Simulation summary

Within r²SCAN, trigonal cesium hexafluorohafnate in P-3m1, No. 164 is found to have an electronic part of the relative permittivity (εel) of 2.23, a min. optical phonon freq. of 56 cm⁻¹, a highest Γ-point phonon frequency including LO–TO splitting of 581 cm⁻¹, a largest principal refractive index of 1.50 and a maximum principal-axis Born charge Z* for Hf of 4.50 e.

huntite-type YAB was studied in r²SCAN, where its electronic part of the relative permittivity (εel) equals 3.08, its lowest optical phonon frequency ω_opt(Γ) equals 83 cm⁻¹ and its highest Γ-point phonon frequency including LO–TO splitting equals 1467 cm⁻¹.

Within r²SCAN, orthorhombic Sc2TiO5 in Cmcm, No. 63 is found to have an electronic part of the relative permittivity (εel) of 4.44, a min. optical phonon freq. of 102 cm⁻¹, a highest Γ-point phonon frequency including LO–TO splitting of 861 cm⁻¹, a largest principal refractive index of 2.14 and a maximum principal-axis Born charge Z* for Sc of 3.98 e.

Within r²SCAN, AgAlI4 in I-4 is found to have an electronic part of the relative permittivity (εel) of 3.96.

Within r²SCAN, tetragonal lanthanum gallate in I4/mcm, No. 140 is found to have an electronic part of the relative permittivity (εel) of 4.68, a lowest optical phonon frequency ω_opt(Γ) of -93 cm⁻¹ and a highest Γ-point phonon frequency including LO–TO splitting of 731 cm⁻¹.

orthorhombic In3IBr2 in Cmcm, No. 63 was studied in r²SCAN, where its electronic part of the relative permittivity (εel) equals 7.94.

ε-vanadyl phosphate in Cc, No. 9 was studied in r²SCAN, where its electronic part of the relative permittivity (εel) equals 4.25, its lowest optical phonon frequency ω_opt(Γ) equals 107 cm⁻¹, its highest Γ-point phonon frequency including LO–TO splitting equals 1202 cm⁻¹ and its average frequency ω_avg of the polar lattice vibrations equals 347 cm⁻¹.

cubic CuZnP in F-43m, No. 216 was studied in r²SCAN, where its electronic part of the relative permittivity (εel) equals 19.17, its lowest optical phonon frequency ω_opt(Γ) equals 109 cm⁻¹ and its highest Γ-point phonon frequency including LO–TO splitting equals 277 cm⁻¹.

monoclinic K5BiWO4 in P21, No. 4 was studied in r²SCAN, where its electronic part of the relative permittivity (εel) equals 4.77, its min. optical phonon freq. equals 21 cm⁻¹, its highest Γ-point phonon frequency including LO–TO splitting equals 951 cm⁻¹ and its K vibrational wavenumber (in phase with its own images) equals 112 cm⁻¹.

Within r²SCAN, PbNb2O6 in C2/c is found to have an electronic part of the relative permittivity (εel) of 5.72, a lowest optical phonon frequency ω_opt(Γ) of 55 cm⁻¹ and a highest Γ-point phonon frequency including LO–TO splitting of 886 cm⁻¹.

Within r²SCAN, tetragonal YBiV2O8 in I-4, No. 82 is found to have an electronic part of the relative permittivity (εel) of 5.54, a lowest optical phonon frequency ω_opt(Γ) of 79 cm⁻¹, a highest Γ-point phonon frequency including LO–TO splitting of 903 cm⁻¹ and an average frequency ω_avg of the polar lattice vibrations of 100 cm⁻¹.

Within r²SCAN, orthorhombic PbHfSe3 in Pnma, No. 62 is found to have an electronic part of the relative permittivity (εel) of 9.18.

tetragonal NH4NaI2 in P-42m, No. 111 was studied in r²SCAN, where its electronic part of the relative permittivity (εel) equals 3.39.

Within r²SCAN, CsLaO2 in R-3m is found to have an electronic part of the relative permittivity (εel) of 3.80, a min. optical phonon freq. of 44 cm⁻¹ and a highest vibrational frequency of 450 cm⁻¹.

Within r²SCAN, Pb2Ru(CN)6 in P-3 is found to have an electronic part of the relative permittivity (εel) of 3.95.

cubic ZrIrBi in F-43m, No. 216 was studied in r²SCAN, where its electronic part of the relative permittivity (εel) equals 18.33, its lowest optical phonon frequency ω_opt(Γ) equals 147 cm⁻¹ and its highest vibrational frequency equals 201 cm⁻¹.